First-principles data

[r2SCAN+rVV10] α-cristobalite SiO2(101) with 4.9 single silanols per nm², O atom (in C4H10AlO4; bonded to C and Al; accepting an H bond from O) of the adsorbed product of the step O-AlMe(OiPr)* + O3 → O-AlMe(OCMe2-OOOH)* (earlier: AlMe2(OiPr) monomer binds at O-H and loses Me as CH4), coverage 0.61 per nm² (remark: the product may have lower forms): oxygen–carbon bond length = 1.40 Å, oxygen–aluminum bond length = 1.76 Å, acceptor···H separation in the H bond accepted from O–H = 1.64 Å, z − z(top heavy atom of the adsorbate-free surface) = 1.2 Å